First-principles data

Formula & Symmetry & Theory & Result \\
\hline
potassium plumbate & #62 & r2SCAN & hull distance 27 meV/atom; cohesive energy Ec 3.55 eV atom⁻¹; density 5.00 g/cm3; formation energy with SOC -1.340 eV atom⁻¹ \\
cubic Laves phase HfW2 & - & r2SCAN & Hf 5d PDOS at EF (states/eV/Hf atom) 0.27; W 5d PDOS at EF (states/eV/W atom) 0.34 \\
CsCl-type YTl & - & r2SCAN & minimum Y–Tl interatomic distance 3.28 angstrom \\
Rb2AlPu3O12 & R-3m & r2SCAN & hull distance 89 meV/atom; cohesive energy Ec 5.29 eV atom⁻¹; density 6.30 g/cm3; formation energy with SOC -2.665 eV atom⁻¹ \\